First-principles data

## tetragonal La$_{2}$Ag$_{3}$CuAl$_{4}$ (P$\bar{4}$m2, No. 115), gallium incorporated on the aluminum sublattice (Ga$_\text{Al}$) (site 2 of 3), 5% Ga
HSE06 results
electronic density of states near the Fermi level (within about 0.4 eV): 0.511 states/eV per atom

## Fe7Rh (Im-3m), neutral Fe-on-Rh antisite, 32-atom cell
LDA results
electronic density of states near the Fermi level (within about 0.4 eV): 1.016 states/eV per atom
electron spin polarization in an energy window around E$_{F}$: 15.08 %
net spin magnetic moment per cell: 72.03 μ_B
highest spin moment of any atom: 2.467 μ_B

## tetragonal La$_{2}$Pt$_{3}$InSi$_{4}$ (P$\bar{4}$m2, No. 115), neutral missing platinum atom (V$_\text{Pt}$) (5-fold site), 30-atom cell
HSE06 results
electronic density of states near the Fermi level (within about 0.4 eV): 0.282 states/eV per atom

## rhombohedral ordered SrMg$_{0.5}$Zn$_{0.5}$ (R3m, No. 160)
r2SCAN results
electronic density of states near the Fermi level (within about 0.4 eV): 0.891 states/eV per atom